DFT results

- O6 Ru1 Sr2 Ti1 (P4/mmm): r2SCAN density of states within about 0.2 eV of the Fermi level 0.381 states/eV per atom
- Mn4Se3Te (Pmm2), -2.4% uniaxial strain along [100]: MACE-MPA-0 (machine-learned potential) energy relative to the unstrained cell 2.200 meV/atom, uniaxial stress, positive in tension -1.399 GPa